Computed values

[rev-vdW-DF2] ZrSeTe [P3m1], neutral selenium self-interstitial (Se_i), 27-atom cell, from the pure elements (remark: doubtful: it includes the strain energy of another functional's geometry): E_f = 2.1 eV
[r2SCAN] CdZnSSe [Pmm2], neutral sulfur monovacancy (VS), 32-atom cell, from the pure elements (remark: doubtful: it includes the strain energy of another functional's geometry): E_f = 3.2 eV
[MACE-MPA-0+D3(BJ) (machine-learned potential)] half-Heusler ZrPdSn, neutral oxygen at an interstitial site (O_i), 24-atom cell, from the pure elements (remark: doubtful): E_f = -1.7 eV
[PET-OMat-S (machine-learned potential)] HfTiN2 [P-6m2], neutral nitrogen monovacancy (VN), 36-atom cell, from the pure elements: E_f = 3.2 eV